Calculated properties

formula, system, theory, remark, result
gaseous 2-C4F8, name: (E)-octafluoro-2-butene, r2SCAN-D4//ωB97X-D3(BJ), this method's mean absolute error is over its lab check's limit; the ion is twisted about the double bond, EA_adiab 1.02 eV
gaseous CH2F, name: fluoromethyl radical, r2SCAN-D4//ωB97X-D3(BJ), this method's mean absolute error is over its lab check's limit, EA_adiab -0.01 eV
gaseous SiCl2Br2, name: dibromodichlorosilane, B2GP-PLYP-D3(BJ)//ωB97X-D3(BJ), not checked against measurements, EA_adiab 1.04 eV; anion vertical detachment energy 2.81 eV
gaseous ZnH(OMe), name: hydrido(methoxo)zinc, r2SCAN-D4//ωB97X-D3(BJ), not checked against measurements; the ion is at best metastable, EA_adiab 0.05 eV; anion vertical detachment energy 0.93 eV
gaseous MoF4(NHMe), name: tetrafluoro(methylamido)molybdenum, ωB97M-V//ωB97X-D3(BJ), not checked against measurements, EA_adiab 2.50 eV
gaseous SnH3(NiPr2), name: (diisopropylamido)trihydridotin, r2SCAN-D4//ωB97X-D3(BJ), not checked against measurements; the ion is at best metastable, EA_adiab -0.03 eV; anion vertical detachment energy 1.21 eV
gaseous TiCl2(NHtBu), name: (tert-butylamido)dichlorotitanium, ωB97M-V//ωB97X-D3(BJ), not checked against measurements, EA_adiab 1.33 eV
gaseous SiH2(dmae), name: (2-dimethylaminoethoxo)dihydridosilicon, ωB97M-V//ωB97X-D3(BJ), not checked against measurements, EA_adiab 1.24 eV
gaseous LuBr, name: lutetium monobromide, ωB97M-V//ωB97X-D3(BJ), "not checked against measurements; includes a large, rough spin-orbit shift; more diffuse functions might bind the anion more", EA_adiab 0.24 eV; anion vertical detachment energy 0.24 eV
gaseous SiF3(OH), name: trifluoro(hydroxy)silane, PBE0-D3(BJ)//ωB97X-D3(BJ), not checked against measurements; the ion is at best metastable, EA_adiab -0.52 eV; anion vertical detachment energy 2.12 eV
gaseous iPr-fmd, "name: the neutral radical of the N,N'-diisopropylformamidinato ligand", CCSD(T)//ωB97X-D3(BJ), -, EA_adiab 2.04 eV
gaseous acnac, name: the neutral radical of the 4-methylamino-3-penten-2-onato ligand, PBE0-D3(BJ)//ωB97X-D3(BJ), this method's mean absolute error is over its lab check's limit, EA_adiab 2.21 eV
gaseous Ru(CO)2(thf), name: dicarbonyl(tetrahydrofuran)ruthenium, ωB97M-V//ωB97X-D3(BJ), not checked against measurements, EA_adiab 0.43 eV
gaseous MoO2Me, name: methyldioxomolybdenum, PBE0-D3(BJ)//ωB97X-D3(BJ), not checked against measurements; a ground state's spin is unsure, EA_adiab 1.88 eV; anion vertical detachment energy 2.52 eV
gaseous SiMe2(tBu), name: (tert-butyl)dimethylsilicon, B2GP-PLYP-D3(BJ)//ωB97X-D3(BJ), -, EA_adiab 0.90 eV
gaseous Hf(OiPr)4, name: tetraisopropoxohafnium, PBE0-D3(BJ)//ωB97X-D3(BJ), not checked against measurements; the ion is at best metastable, EA_adiab -0.68 eV; anion vertical detachment energy 1.53 eV